Relaxed structures from a DFT study of these cases:
- Si on N's site with added H near the interface of Si3N4 on the polar faces of GaN
- Si on N's site near the interface of Si3N4 on the polar faces of GaN

They can include metastable forms and reference structures, such as a clean host or a free molecule. Learned potentials proposed many of the starting structures, and made any amorphous part.

A periodic cell (Ga75H21N145Si51, charge +3), relaxed in r2SCAN:
292
Lattice="11.4786 0 0 -0.4415 11.4701 0 -0.2932 -0.2245 23.9293" pbc="T T T"
H 7.253 10.264 0.014
N 10.161 1.218 0.426
N 0.029 6.617 0.54
N 9.184 4.392 0.678
N 1.69 0.417 0.839
N 6.995 1.952 0.787
N 3.839 2.701 0.834
N 0.76 3.554 0.83
N 6.133 4.969 0.762
N 2.172 8.841 0.819
N 10.542 9.618 0.771
N 4.304 11.081 0.773
N 3.059 5.761 0.864
N 8.303 7.338 0.922
N 5.27 8.065 0.885
N 7.421 10.385 1.003
Ga 8.74 2.483 1.225
Ga 0.404 1.665 1.333
Ga 1.786 7.014 1.343
Ga 10.133 7.822 1.323
Ga 9.235 10.957 1.288
Ga 6.534 0.257 1.423
Ga 3.379 0.889 1.438
Ga 5.693 3.157 1.389
Ga 2.584 4.069 1.449
Ga 10.949 4.86 1.405
Ga 7.846 5.543 1.449
Ga 4.756 6.249 1.397
Ga 0.846 10.165 1.36
Ga 7.001 8.597 1.548
Ga 3.923 9.325 1.47
N 0.361 1.72 3.322
N 8.803 2.478 3.255
N 10.971 4.81 3.332
N 1.698 7.068 3.344
N 10.108 7.818 3.298
N 9.229 10.911 3.285
N 6.544 0.173 3.386
N 3.484 0.926 3.395
N 5.663 3.237 3.357
N 2.578 3.98 3.396
N 7.882 5.526 3.378
N 4.823 6.297 3.375
N 3.92 9.344 3.397
N 0.82 10.099 3.352
N 7.012 8.589 3.462
Ga 1.691 0.433 3.945
Ga 7.02 1.972 3.931
Ga 3.035 5.782 3.949
Ga 10.534 9.614 3.925
Ga 10.099 1.213 3.957
Ga 3.911 2.712 4.001
Ga 0.812 3.487 3.965
Ga 9.216 4.236 3.955
Ga 6.105 5.004 3.996
Ga -0.046 6.577 3.98
Ga 8.357 7.308 3.988
Ga 5.235 8.061 4.034
Ga 2.136 8.84 3.984
Ga 7.463 10.408 3.977
Ga 4.357 11.137 4.028
N 1.7 0.43 5.941
N 10.107 1.184 5.942
N 7.02 1.956 5.918
N 0.823 3.483 5.931
N 9.223 4.233 5.918
N 6.121 5.002 5.948
N 3.035 5.778 5.927
N 10.536 9.589 5.925
N 7.475 10.388 5.95
N 3.914 2.716 5.962
N -0.057 6.548 5.959
N 8.351 7.31 5.965
N 5.24 8.072 5.981
N 2.146 8.849 5.951
N 4.367 11.134 5.984
Ga 10.985 4.741 6.547
Ga 7.889 5.5 6.524
Ga 1.735 7.056 6.541
Ga 10.109 7.821 6.546
Ga 7.01 8.608 6.542
Ga 0.823 10.122 6.523
Ga 9.235 10.876 6.545
Ga 6.58 0.183 6.58
Ga 3.469 0.938 6.579
Ga 0.391 1.709 6.576
Ga 8.773 2.45 6.559
Ga 5.685 3.21 6.565
Ga 2.592 3.995 6.562
Ga 4.796 6.272 6.566
Ga 3.912 9.353 6.577
N 3.468 0.923 8.547
N 8.785 2.429 8.527
N 5.688 3.2 8.528
N 2.594 3.994 8.531
N 10.991 4.759 8.509
N 7.9 5.516 8.474
N 4.802 6.269 8.525
N 1.715 7.069 8.496
N 7.031 8.613 8.503
N 3.892 9.341 8.529
N 0.726 10.096 8.545
N 6.604 0.147 8.558
N 0.398 1.711 8.561
N 9.347 10.78 8.563
Ga 9.216 4.241 9.109
Ga 6.125 4.981 9.136
Ga -0.026 6.54 9.072
Ga 8.301 7.295 9.06
Ga 5.237 8.06 9.115
Si 10.613 9.725 9.144
Ga 1.725 0.459 9.214
Ga 10.126 1.205 9.203
Ga 7.01 1.943 9.186
Ga 3.914 2.722 9.191
Ga 0.861 3.493 9.213
Ga 3.034 5.766 9.169
Ga 2.149 8.82 9.177
Ga 7.49 10.364 9.217
Ga 4.357 11.116 9.167
N 10.614 9.569 10.862
N 9.21 4.294 11.036
N -0.038 6.576 10.991
N 8.358 7.345 10.97
N 10.094 1.193 11.14
N 3.903 2.733 11.146
N 6.151 4.971 11.089
N 3.024 5.785 11.114
N 5.266 8.043 11.051
N 2.168 8.809 11.139
N 4.313 11.08 11.107
N 1.72 0.419 11.178
N 7.007 1.945 11.152
N 0.85 3.506 11.207
N 7.504 10.396 11.19
Ga 10.972 4.812 11.617
Ga 10.11 7.82 11.553
Ga 8.781 2.515 11.716
Ga 7.882 5.582 11.675
Ga 4.815 6.246 11.684
Ga 7.014 8.59 11.669
Ga 3.955 9.279 11.733
Ga 6.509 0.156 11.758
Ga 3.5 0.945 11.839
Ga 0.376 1.703 11.837
Ga 5.67 3.201 11.761
Ga 1.703 7.022 11.777
Ga 0.923 10.111 11.77
Ga 2.624 4.033 11.909
Ga 9.264 10.934 11.914
H 3.586 1.086 13.421
H 0.29 1.529 13.374
N 10.8 5.206 13.55
N 6.031 0.111 13.58
N 8.888 2.989 13.553
N 8.148 5.838 13.583
N 5.013 6.131 13.58
N 10.06 7.89 13.57
N 6.981 8.3 13.553
N 1.421 7.098 13.7
N 4.037 8.709 13.727
N 5.534 3.182 13.829
N 2.938 4.301 13.78
Ga 10.55 9.794 13.794
H -0.011 4.536 13.989
N 1.442 9.735 13.999
N 8.864 0.161 14.083
H 6.509 3.404 14.061
Si 9.153 4.595 14.068
Si 8.372 7.453 14.13
H 4.237 9.644 14.121
Si 5.489 7.636 14.178
Si 4.541 4.684 14.343
Si -0.164 6.779 14.259
H 0.438 2.671 14.427
Si 2.388 8.293 14.49
Si 5.503 1.425 14.623
H 9.112 11.184 14.683
Si 6.84 11.305 14.703
Si 8.72 1.826 14.795
N 0.543 3.412 15.126
Si 2.172 3.92 15.251
Si 1.053 10.64 15.342
N 7.124 1.51 15.372
N 1.517 0.837 15.528
N 10.734 10.593 15.628
N 9.204 4.34 15.73
N 3.382 2.753 15.827
N 8.494 7.945 15.806
N 4.591 0.448 15.932
N 10.077 1.854 15.911
N 5.706 7.67 15.882
N 6.529 10.209 15.931
N -0.394 6.799 15.984
N 4.693 4.857 16.074
Si 10.619 3.472 16.17
N 2.807 8.04 16.163
Si -0.122 0.821 16.267
Si 3.015 1.218 16.327
H 9.013 5.097 16.375
N 1.938 5.27 16.371
Si 7.03 8.634 16.431
Si 9.795 7.587 16.891
Si 4.389 7.921 16.898
N 1.335 10.055 16.949
Si 4.537 3.371 16.993
Si 5.229 10.873 16.96
H 6.396 2.077 17.074
Si 3.427 5.412 17.193
Si 0.496 5.751 17.157
Si -0.331 10.18 17.324
N 4.246 9.556 17.549
N 11.072 4.221 17.604
N 5.665 2.368 17.734
Si 2.532 9.14 17.655
H 6.801 6.039 17.818
N -0.177 0.298 17.948
N 2.541 1.399 17.94
N 10.304 8.912 17.922
N 9.381 6.432 18.059
N 4.053 6.708 18.095
N 7.091 8.774 18.137
N 6.835 0.129 18.177
N 3.471 4.024 18.185
H 2.053 0.637 18.386
H 8.732 2.14 18.642
N 0.595 6.756 18.574
Si 7.911 5.984 18.784
Si 7.358 10.368 18.88
Si 2.659 2.763 18.954
N 9.645 2.202 19.087
Si 10.055 3.884 19.053
Si 5.895 1.283 19.164
N 8.35 4.421 19.323
Si 10.347 0.682 19.41
Si 10.554 6.509 19.358
N 2.099 8.836 19.352
N 8.973 10.67 19.48
Si 10.094 9.293 19.646
Si 6.496 8.124 19.713
Si 4.272 6.273 19.829
N 4.959 -0.07 19.941
N 1.284 3.035 19.97
Si 1.591 7.26 19.955
N 3.811 2.304 20.113
N 10.921 4.981 20.066
N 5.42 4.898 20.159
N 7.492 6.856 20.231
N 2.555 5.856 20.267
N 9.884 7.764 20.299
N 4.888 7.921 20.263
N 6.633 9.751 20.308
N 6.398 2.472 20.375
Si 7.112 4.036 20.435
N 2.132 0.317 20.496
Si 1.115 4.655 20.62
N -0.039 9.891 20.577
Si 1.71 10.062 20.596
Si 3.765 0.741 20.791
Si 4.893 3.367 20.762
Si 4.771 9.73 20.802
N 10.981 0.933 21.111
Si 1.122 1.596 21.051
H -0.4 10.708 21.09
Si 8.684 7.365 21.465
H 0.143 8.226 21.517
N 0.688 7.365 21.558
N 3.128 9.87 21.678
Si 7.252 10.093 21.911
N 8.355 0.283 22.126
N 7.359 4.303 22.169
N 0.764 4.827 22.322
N 8.202 8.745 22.309
N 4.51 3.636 22.415
N 9.539 6.024 22.358
N 5.523 10.142 22.396
H 7.55 0.832 22.454
N 4.071 0.934 22.465
Si 9.793 1.253 22.484
N 1.668 2.292 22.534
N 10.116 3.026 22.508
H 5.49 6.119 22.566
Si -0.174 6.232 22.648
Si 8.965 4.389 22.829
Si 5.783 4.72 22.941
Si 3.424 2.4 23.042
Si 0.374 3.344 23.037
Si 4.046 10.823 22.953
H 1.938 8.614 23.726
H 10.177 9.377 23.678
H 7.95 7.259 23.84
H 5.02 7.894 23.794

A periodic cell (Ga75H21N145Si51, charge +1), relaxed in r2SCAN:
292
Lattice="11.4786 0 0 -0.4415 11.4701 0 -0.2932 -0.2245 23.9293" pbc="T T T"
H 7.293 10.302 -0.002
N 10.156 1.205 0.427
N 0.017 6.608 0.529
N 9.176 4.378 0.662
N 6.115 4.954 0.745
N 1.676 0.403 0.836
N 6.989 1.94 0.773
N 3.826 2.691 0.826
N 0.749 3.543 0.825
N 3.039 5.751 0.845
N 2.152 8.832 0.823
N 10.533 9.609 0.768
N 4.293 11.073 0.766
N 8.289 7.325 0.9
N 5.246 8.055 0.858
N 7.424 10.387 0.993
Ga 8.733 2.468 1.238
Ga 0.397 1.655 1.35
Ga 10.12 7.814 1.325
Ga 9.239 10.943 1.319
Ga 6.528 0.247 1.429
Ga 3.363 0.877 1.446
Ga 5.685 3.141 1.389
Ga 10.938 4.851 1.409
Ga 7.832 5.524 1.429
Ga 4.736 6.238 1.39
Ga 1.769 7.004 1.356
Ga 0.828 10.154 1.389
Ga 2.572 4.062 1.455
Ga 6.982 8.595 1.511
Ga 3.906 9.315 1.469
N 0.357 1.708 3.331
N 8.806 2.451 3.255
N 5.651 3.213 3.346
N 10.965 4.8 3.325
N 7.865 5.483 3.337
N 1.679 7.058 3.342
N 10.09 7.798 3.278
N 9.237 10.884 3.301
N 6.543 0.158 3.383
N 3.473 0.91 3.394
N 2.567 3.968 3.394
N 4.807 6.281 3.356
N 6.987 8.587 3.412
N 3.905 9.335 3.388
N 0.798 10.083 3.367
Ga 7.019 1.957 3.94
Ga 8.321 7.28 3.938
Ga 1.681 0.413 3.974
Ga 10.101 1.183 3.989
Ga 3.899 2.698 4.01
Ga 0.799 3.481 3.988
Ga 9.213 4.221 3.959
Ga 6.091 4.986 3.986
Ga 3.017 5.775 3.961
Ga -0.071 6.572 4.011
Ga 5.225 8.049 4.021
Ga 2.124 8.829 4.002
Ga 10.524 9.565 3.993
Ga 7.467 10.385 3.985
Ga 4.353 11.124 4.035
N 8.25 7.246 5.837
N 7.031 1.942 5.913
N 0.814 3.479 5.947
N 9.233 4.212 5.909
N 6.09 4.969 5.924
N 3.017 5.773 5.924
N 7.496 10.364 5.947
N 1.702 0.408 5.953
N 10.123 1.139 5.967
N 3.906 2.7 5.962
N -0.083 6.551 5.958
N 5.218 8.057 5.955
N 2.148 8.845 5.953
N 10.532 9.493 5.979
N 4.377 11.127 5.983
Ga 7.864 5.465 6.508
Ga 7.001 8.569 6.515
Ga 6.604 0.162 6.577
Ga 3.472 0.922 6.598
Ga 0.407 1.699 6.603
Ga 8.794 2.431 6.564
Ga 5.684 3.188 6.568
Ga 2.588 3.992 6.574
Ga 10.986 4.766 6.595
Ga 4.785 6.26 6.562
Ga 1.706 7.056 6.559
Ga 3.915 9.341 6.582
Ga 0.815 10.095 6.58
Ga 9.276 10.806 6.608
Ga 9.956 7.697 6.688
N 7.871 5.44 8.448
N 6.668 0.14 8.545
N 8.839 2.412 8.52
N 5.708 3.18 8.525
N 2.613 4.004 8.538
N 11.017 4.876 8.547
N 4.811 6.26 8.512
N 1.76 7.102 8.499
N 7.048 8.576 8.462
N 3.96 9.35 8.527
N 3.527 0.943 8.564
N 0.451 1.743 8.58
N 0.877 10.192 8.588
N 9.469 10.681 8.618
Ga 8.47 7.268 8.85
Ga 9.255 4.256 9.092
Ga 6.142 4.975 9.114
Ga -0.09 6.878 9.086
Ga 5.294 8.046 9.092
Ga 10.184 1.156 9.165
Ga 7.061 1.941 9.169
Ga 3.94 2.74 9.184
Ga 0.852 3.565 9.208
Ga 3.03 5.793 9.16
Ga 2.219 8.851 9.183
Si 10.839 9.548 9.229
Ga 7.563 10.309 9.156
Ga 4.418 11.121 9.152
Ga 1.784 0.49 9.258
N 8.452 7.374 10.87
N 9.246 4.292 11.039
N -0.011 6.629 11.026
N 5.319 8.038 11.032
N 10.787 9.678 11.006
N 10.147 1.219 11.098
N 7.051 1.951 11.143
N 6.194 4.994 11.069
N 3.05 5.805 11.113
N 2.244 8.828 11.148
N 7.551 10.381 11.127
N 4.376 11.093 11.107
N 3.952 2.77 11.154
N 0.874 3.535 11.215
N 1.809 0.455 11.266
Ga 11.001 4.869 11.587
Ga 7.943 5.63 11.603
Ga 10.161 7.907 11.598
Ga 7.087 8.563 11.607
Ga 6.595 0.142 11.719
Ga 8.831 2.51 11.704
Ga 5.735 3.237 11.743
Ga 4.849 6.251 11.66
Ga 4.023 9.275 11.713
Ga 9.385 10.885 11.68
Ga 3.595 0.982 11.793
Ga 0.411 1.729 11.835
Ga 1.725 7.053 11.769
Ga 2.641 4.062 11.89
Ga 1.052 10.122 11.928
H 0.248 1.553 13.373
N 6.104 0.088 13.542
H 3.925 1.239 13.484
N 10.796 5.256 13.545
N 6.992 8.284 13.524
N 8.931 2.914 13.58
N 8.148 5.812 13.551
N 5.018 6.129 13.566
N 9.998 7.975 13.597
N 1.403 7.167 13.7
N 4.083 8.702 13.718
N 5.552 3.216 13.795
N 2.942 4.302 13.772
N 1.606 9.838 13.941
Ga 9.847 10.191 13.921
H 0.016 4.621 13.969
Si 9.168 4.571 14.029
H 6.515 3.419 14.078
Si 8.373 7.433 14.106
H 4.282 9.638 14.106
Si -0.203 6.878 14.237
Si 5.504 7.628 14.156
Si 4.55 4.686 14.319
H 0.411 2.7 14.399
Si 5.386 1.414 14.494
Si 2.414 8.344 14.454
N 8.885 -0.002 14.639
Si 6.748 11.315 14.795
Si 8.691 1.832 14.901
N 0.538 3.422 15.117
Si 2.168 3.923 15.232
Si 1.023 10.631 15.265
N 7.042 1.533 15.365
N 1.505 0.836 15.509
N 10.748 10.611 15.615
H 8.678 11.247 15.61
N 9.191 4.335 15.704
N 3.371 2.739 15.812
N 8.46 7.948 15.806
N 4.549 0.408 15.908
N 5.688 7.634 15.878
N 10.08 1.888 15.99
N -0.411 6.825 15.977
N 6.406 10.167 15.955
N 4.688 4.842 16.062
N 2.8 8.045 16.142
Si 10.624 3.503 16.16
Si -0.1 0.844 16.277
Si 2.999 1.2 16.307
H 8.984 5.105 16.329
N 1.932 5.274 16.36
Si 6.989 8.611 16.433
Si 9.773 7.597 16.876
Si 4.366 7.911 16.883
N 1.324 10.049 16.901
H 6.336 2.026 17.024
Si 4.523 3.353 16.971
Si 5.155 10.852 16.97
Si 0.488 5.778 17.131
Si 3.423 5.399 17.176
Si -0.327 10.179 17.298
N 11.065 4.251 17.593
Si 2.502 9.128 17.627
N 4.213 9.531 17.583
N 5.64 2.34 17.716
H 6.786 6.035 17.813
N 2.526 1.391 17.926
N 10.288 8.925 17.907
N -0.171 0.288 17.956
N 9.364 6.441 18.051
N 4.037 6.695 18.083
N 7.077 8.76 18.14
N 6.816 0.113 18.169
N 3.461 4.011 18.169
H 2.036 0.63 18.369
H 8.744 2.141 18.621
N 0.582 6.764 18.563
Si 7.9 5.982 18.773
Si 2.644 2.755 18.938
Si 7.338 10.358 18.874
Si 10.05 3.889 19.037
Si 5.887 1.277 19.146
N 9.647 2.204 19.085
N 8.338 4.418 19.308
Si 10.542 6.513 19.342
N 2.071 8.835 19.338
Si 10.342 0.679 19.405
N 8.954 10.672 19.471
Si 10.081 9.296 19.63
Si 6.481 8.114 19.711
Si 4.254 6.267 19.814
N 4.946 -0.071 19.931
Si 1.574 7.258 19.945
N 1.265 3.03 19.956
N 3.787 2.301 20.109
N 5.404 4.892 20.144
N 10.909 4.986 20.055
N 7.478 6.846 20.227
N 2.537 5.852 20.257
N 9.87 7.766 20.285
N 4.872 7.91 20.259
N 6.616 9.742 20.304
N 6.382 2.469 20.355
Si 7.099 4.031 20.421
N 2.118 0.312 20.487
Si 1.098 4.65 20.61
N -0.057 9.887 20.576
Si 1.693 10.058 20.583
Si 4.877 3.361 20.747
Si 3.751 0.737 20.782
Si 4.754 9.727 20.792
Si 1.109 1.592 21.043
N 10.969 0.924 21.108
H -0.416 10.703 21.09
Si 8.675 7.359 21.455
H 0.128 8.219 21.511
N 0.673 7.358 21.55
N 3.112 9.865 21.665
Si 7.236 10.084 21.905
N 8.343 0.273 22.127
N 7.349 4.291 22.154
N 0.749 4.816 22.312
N 9.528 6.014 22.343
N 8.188 8.738 22.294
N 4.497 3.625 22.401
N 5.506 10.136 22.385
H 7.546 0.814 22.486
N 4.058 0.926 22.455
Si 9.785 1.24 22.492
N 1.658 2.286 22.523
N 10.109 3.014 22.498
H 5.482 6.103 22.548
Si -0.185 6.223 22.646
Si 8.956 4.377 22.82
Si 5.771 4.706 22.932
Si 4.031 10.816 22.95
Si 3.412 2.391 23.037
Si 0.364 3.335 23.035
H 1.907 8.609 23.73
H 10.177 9.382 23.676
H 7.945 7.238 23.817
H 4.979 7.879 23.767

A periodic cell (Ga75H21N145Si51, net moment 1 μB), relaxed in r2SCAN:
292
Lattice="11.4786 0 0 -0.4415 11.4701 0 -0.2932 -0.2245 23.9293" pbc="T T T"
N 10.148 1.207 0.427
N 0.011 6.607 0.535
N 9.173 4.379 0.667
N 1.664 0.404 0.833
N 6.976 1.943 0.773
N 3.819 2.692 0.832
N 0.743 3.543 0.829
N 6.108 4.957 0.751
N 3.027 5.753 0.85
N 2.137 8.834 0.824
N 10.518 9.609 0.765
N 4.287 11.073 0.769
N 8.275 7.326 0.895
N 5.228 8.055 0.853
N 7.404 10.392 0.987
Ga 8.721 2.47 1.238
Ga 10.106 7.814 1.324
Ga 9.22 10.944 1.311
Ga 6.513 0.256 1.439
Ga 3.351 0.877 1.445
Ga 0.385 1.656 1.353
Ga 5.675 3.144 1.395
Ga 10.932 4.853 1.416
Ga 7.824 5.526 1.432
Ga 4.724 6.239 1.394
Ga 1.757 7.006 1.366
Ga 0.812 10.156 1.387
Ga 2.563 4.063 1.46
Ga 6.965 8.598 1.502
Ga 3.891 9.318 1.47
N 0.334 1.714 3.328
N 8.782 2.459 3.252
N 5.629 3.218 3.349
N 10.945 4.807 3.333
N 7.843 5.487 3.337
N 1.654 7.061 3.348
N 10.065 7.801 3.275
N 9.209 10.89 3.291
N 6.516 0.168 3.385
N 3.449 0.914 3.392
N 2.546 3.972 3.397
N 4.785 6.286 3.357
N 6.958 8.592 3.401
N 3.88 9.339 3.386
N 0.774 10.088 3.363
Ga 6.996 1.964 3.949
Ga 8.292 7.287 3.936
Ga 1.656 0.419 3.975
Ga 10.075 1.19 3.983
Ga 3.877 2.701 4.015
Ga 0.778 3.486 3.994
Ga 9.191 4.226 3.964
Ga 6.068 4.991 3.991
Ga 2.995 5.779 3.969
Ga -0.099 6.582 4.025
Ga 5.199 8.054 4.024
Ga 2.099 8.834 4.004
Ga 10.496 9.57 3.988
Ga 7.436 10.389 3.98
Ga 4.327 11.127 4.039
N 8.204 7.255 5.827
N 1.667 0.419 5.947
N 10.087 1.155 5.949
N 7 1.95 5.917
N 0.784 3.489 5.949
N 9.202 4.221 5.911
N 6.057 4.973 5.926
N 2.987 5.779 5.927
N 2.115 8.854 5.95
N 7.45 10.37 5.934
N 3.875 2.706 5.963
N -0.121 6.572 5.973
N 5.177 8.064 5.955
N 10.492 9.506 5.964
N 4.34 11.132 5.982
Ga 7.831 5.474 6.509
Ga 6.959 8.578 6.521
Ga 6.566 0.169 6.584
Ga 3.437 0.928 6.604
Ga 0.367 1.707 6.605
Ga 8.762 2.439 6.573
Ga 5.652 3.194 6.58
Ga 2.559 3.998 6.585
Ga 10.956 4.78 6.597
Ga 4.755 6.266 6.574
Ga 1.68 7.067 6.569
Ga 3.877 9.349 6.594
Ga 0.776 10.103 6.571
Ga 9.228 10.823 6.583
Ga 9.901 7.719 6.71
N 7.835 5.441 8.444
N 6.621 0.15 8.546
N 8.807 2.417 8.527
N 5.671 3.182 8.533
N 2.583 4.009 8.543
N 10.99 4.896 8.543
N 4.788 6.262 8.521
N 1.772 7.107 8.502
N 6.978 8.591 8.464
N 3.909 9.361 8.535
N 3.485 0.947 8.559
N 0.399 1.753 8.575
N 0.82 10.2 8.565
N 9.403 10.691 8.556
Ga 8.408 7.284 8.839
Ga 9.227 4.269 9.093
Ga 6.113 4.974 9.129
Ga -0.065 6.879 9.087
Ga 5.239 8.057 9.113
Si 10.759 9.541 9.148
Ga 1.736 0.497 9.25
Ga 10.14 1.142 9.185
Ga 7.026 1.944 9.183
Ga 3.902 2.736 9.201
Ga 0.82 3.569 9.213
Ga 3.015 5.793 9.181
Ga 2.165 8.872 9.203
Ga 7.517 10.319 9.162
Ga 4.372 11.129 9.173
N 8.387 7.354 10.859
N 10.584 9.646 10.866
N 9.225 4.303 11.029
N -0.015 6.623 11.025
N 10.094 1.199 11.121
N 6.161 4.984 11.083
N 3.023 5.815 11.135
N 5.263 8.046 11.051
N 7.469 10.387 11.126
N 4.319 11.099 11.12
N 1.745 0.463 11.221
N 7.016 1.951 11.153
N 3.91 2.761 11.16
N 0.848 3.534 11.211
N 2.165 8.869 11.169
Ga 10.115 7.876 11.521
Ga 10.984 4.867 11.586
Ga 7.912 5.622 11.617
Ga 7.044 8.568 11.612
Ga 6.529 0.147 11.746
Ga 8.801 2.522 11.709
Ga 4.825 6.254 11.682
Ga 3.956 9.287 11.749
Ga 3.519 0.967 11.839
Ga 0.369 1.721 11.829
Ga 5.69 3.221 11.752
Ga 1.708 7.087 11.799
Ga 9.252 10.886 11.784
Ga 2.617 4.062 11.903
Ga 0.862 10.148 11.893
H 0.25 1.587 13.373
H 3.811 1.196 13.463
N 10.835 5.237 13.549
N 7.024 8.294 13.527
N 6.057 0.073 13.574
N 8.905 3 13.557
N 8.185 5.856 13.55
N 5.059 6.107 13.583
N 10.081 7.914 13.568
Ga 10.548 9.866 13.647
N 1.458 7.181 13.74
N 4.143 8.658 13.745
N 5.543 3.188 13.813
N 2.95 4.305 13.788
H 0.028 4.57 13.966
Si 9.185 4.613 14.042
N 8.86 0.205 14.149
H 6.517 3.394 14.062
Si 8.421 7.47 14.101
H 4.332 9.604 14.111
Si -0.134 6.83 14.248
Si 5.555 7.61 14.168
N 1.867 9.852 14.159
Si 4.562 4.673 14.333
H 0.447 2.687 14.413
Si 2.499 8.325 14.539
Si 5.447 1.398 14.555
H 9.144 11.186 14.654
Si 6.85 11.328 14.72
Si 8.708 1.844 14.809
N 0.562 3.412 15.131
Si 2.187 3.917 15.253
N 7.083 1.534 15.36
Si 1.124 10.624 15.371
N 1.527 0.835 15.548
N 10.787 10.569 15.62
N 9.228 4.357 15.713
N 3.394 2.748 15.836
N 8.516 7.943 15.801
N 4.596 0.44 15.945
N 10.083 1.862 15.929
N 5.749 7.651 15.891
N 6.539 10.209 15.939
N -0.372 6.806 15.989
N 4.711 4.848 16.075
Si -0.114 0.802 16.242
Si 10.633 3.474 16.157
N 2.858 7.98 16.227
Si 3.024 1.21 16.329
H 9.051 5.122 16.35
N 1.955 5.256 16.39
Si 7.058 8.635 16.42
Si 9.813 7.59 16.878
Si 4.442 7.903 16.922
Si 5.234 10.867 16.948
H 6.376 2.046 17.04
Si 4.551 3.362 16.989
N 1.362 10.059 17.014
Si 0.509 5.755 17.149
Si 3.454 5.412 17.193
Si -0.311 10.172 17.312
N 11.077 4.222 17.601
N 4.282 9.543 17.574
N 5.681 2.36 17.735
Si 2.564 9.116 17.66
H 6.815 6.029 17.81
N -0.181 0.289 17.943
N 10.319 8.907 17.925
N 2.559 1.394 17.95
N 9.395 6.434 18.057
N 4.116 6.677 18.119
N 7.112 8.766 18.137
N 6.855 0.123 18.18
N 3.493 4.019 18.192
H 2.042 0.636 18.369
H 8.767 2.131 18.593
N 0.611 6.746 18.584
Si 7.926 5.979 18.772
Si 2.669 2.761 18.95
Si 7.371 10.359 18.876
Si 10.065 3.878 19.041
N 9.65 2.196 19.095
Si 5.918 1.275 19.153
N 8.356 4.416 19.32
Si 10.357 0.672 19.396
Si 10.566 6.504 19.353
N 2.133 8.81 19.371
N 8.982 10.659 19.49
Si 10.108 9.284 19.636
Si 6.507 8.118 19.707
Si 4.29 6.259 19.838
N 4.971 -0.069 19.943
N 1.285 3.026 19.966
Si 1.606 7.245 19.964
N 3.8 2.305 20.13
N 10.924 4.973 20.064
N 5.433 4.885 20.174
N 7.501 6.847 20.223
N 2.568 5.842 20.279
N 9.897 7.757 20.3
N 4.906 7.911 20.282
N 6.637 9.745 20.305
N 6.402 2.463 20.374
Si 7.115 4.031 20.429
N 2.14 0.304 20.5
Si 1.115 4.643 20.619
N -0.025 9.877 20.576
Si 1.724 10.047 20.59
Si 3.771 0.738 20.788
Si 4.899 3.353 20.765
Si 4.78 9.726 20.801
Si 1.125 1.585 21.046
N 10.986 0.921 21.109
H -0.385 10.698 21.083
Si 8.692 7.354 21.456
H 0.153 8.213 21.522
N 0.695 7.35 21.568
N 3.138 9.863 21.68
Si 7.258 10.081 21.906
N 8.359 0.271 22.123
N 7.358 4.293 22.165
N 0.759 4.812 22.321
N 9.538 6.009 22.348
N 8.205 8.732 22.298
N 4.506 3.625 22.415
N 5.53 10.142 22.395
H 7.558 0.811 22.476
N 4.073 0.928 22.464
Si 9.796 1.239 22.488
N 1.664 2.282 22.531
N 10.114 3.013 22.501
H 5.492 6.108 22.557
Si -0.176 6.219 22.652
Si 8.962 4.375 22.827
Si 5.777 4.709 22.937
Si 3.417 2.39 23.043
Si 0.368 3.331 23.039
Si 4.047 10.817 22.954
H 1.892 8.605 23.732
H 10.158 9.378 23.673
H 7.933 7.24 23.812
H 4.955 7.876 23.762
H 6.939 10.102 23.925
